Calculated properties

1. InGaZnO4 in the amorphous phase, In atom (bonded to 4 O; 3.09 Å from the defect) at interstitial H (charge +1; as a hydroxyl; nearest metals Ga at 2.5 Å, In at 2.7 Å, In at 2.8 Å, Ga at 3.1 Å and In at 3.1 Å): LAK on r2SCAN geometries (remark: such values missed their lab check, which had only other elements; a learned potential made the glass) quadrupole coupling C_Q of ¹¹⁵In -146 MHz